Calculated properties

r²SCAN gives ordered ZrGe₀.₁₂₅Si₀.₈₇₅ [Pm] a net moment of 0.00 μB/atom.